crystal; space group; functional; result
Nb2V2IrAl; Cmcm; r²SCAN; "density 9.17 g/cm³; energy above competing phases 32 meV/atom; cohesive energy 5.97 eV/atom; states at Fermi level 0.62 per eV per atom"
Li2Pd3O7; P-3c1; r²SCAN; Bader charge of O -0.89 e